First-principles data

[r2SCAN] Ba4SrIn2 [R-3m]: average Bader volume per Ba atom = 38.7 Å3, average Bader volume per Sr atom = 27.9 Å3, average Bader volume per In atom = 66.8 Å3
[r²SCAN+rVV10] Cs2LiPaSe4 [P2/m]: average Bader volume per Cs atom = 36.7 Å3, average Bader volume per Li atom = 4.3 Å3, average Bader volume per Pa atom = 20.4 Å3, average Bader volume per Se atom = 38.1 Å3
[r2SCAN] tetragonal Mg1 Sc9 Zr2 [P4/mmm, #123]: average Bader volume per Sc atom = 19.3 Å3, average Bader volume per Mg atom = 28.8 Å3, average Bader volume per Zr atom = 45.4 Å3
[r2SCAN] tetragonal Al2 Ir1 Pd2 Pt1 Ti2 [P-4m2, #115]: average Bader volume per Ti atom = 9.2 Å3, average Bader volume per Ir atom = 25.0 Å3, average Bader volume per Pd atom = 18.9 Å3, average Bader volume per Pt atom = 24.4 Å3, average Bader volume per Al atom = 6.4 Å3
[r2SCAN] monoclinic Ba6 Na2 O15 Si4 [P21/c, #14]: average Bader volume per Na atom = 7.8 Å3, average Bader volume per Ba atom = 23.7 Å3, average Bader volume per Si atom = 2.8 Å3, average Bader volume per O atom = 16.2 Å3
[r2SCAN] CoNi2Pt [P4/mmm]: average Bader volume per Co atom = 10.1 Å3, average Bader volume per Ni atom = 10.5 Å3, average Bader volume per Pt atom = 16.9 Å3
[r²SCAN+rVV10] rhombohedral As2 Cs3 Cu3 [R-3m, #166]: average Bader volume per Cs atom = 35.8 Å3, average Bader volume per Cu atom = 20.8 Å3, average Bader volume per As atom = 32.8 Å3
[r2SCAN] CaGaAl2 [Pnma]: average Bader volume per Ca atom = 15.1 Å3, average Bader volume per Ga atom = 34.7 Å3, average Bader volume per Al atom = 18.7 Å3